Simulation summary

* W3Mo2S5Se5 in Cm: HISS (remark: doubtful: the k-points may have missed a band edge, or a crossing of bands) calculated E_g^dir 2.256 eV
* Ga2AlB2P5 in Cm: DFT (r2SCAN) electron band mass 0.34 m₀
* CrSCl (chromium sulfide chloride) in P3m1, sheet, N = 2 layers: hybrid DFT (HSE06) (remark: doubtful) CBM depth below vacuum 5.44 eV
* GaAl2As3 in Pmn21, (100) surface, 8.0 Å film: optB86b-vdW (remark: doubtful: it includes the strain energy of another functional's geometry) surface formation energy 0.86 J/m^2
* P2WO8 in P-3m1, sheet, 2 layers: TASK ionization energy 10.42 eV
* (110)-oriented Hf2TaNi surface in P4/mmm, 11.0 Å slab: hybrid DFT (HSE06) (remark: doubtful: it includes the strain energy of another functional's geometry) surface formation energy 1.95 J/m^2
* In2Ga5AlP8 in P3m1, neutral In-on-Ga antisite (site 3 of 5), 48-atom cell, from the pure elements: hybrid DFT (HSE06) (remark: doubtful: it includes the strain energy of another functional's geometry) ΔE_f 0.39 eV
* (110)-oriented PbSnSTe surface in P21/m, 11.0 Å slab: hybrid DFT (HSE06) calculated E_g^dir 1.395 eV
* infinite-layer SrCuO2 in P4/mmm, Bi substituting for Cu, 1 in 8: r2SCAN-L (remark: doubtful: it includes the strain energy of another functional's geometry) substitution energy E_sub 0.39 eV
* NbIr in P4/mmm, Sb substituting for Ir, 1 in 16: DFT-PBEsol (remark: doubtful) substitution energy E_sub 0.53 eV
* Ba2Sr6Au in Fm-3m, neutral native barium interstitial (Ba_i), 36-atom host supercell: HSE12s electronic DOS in a window of about ±0.4 eV centered on the Fermi energy 1.064 states/eV per atom
* ScAl5N6 in P31m, neutral oxygen interstitial (O_i), 36-atom host supercell: DFT-PBEsol calculated largest spacing between adjacent energy levels near the Fermi level 3.141 eV, calculated energy gap between occupied and unoccupied states 3.141 eV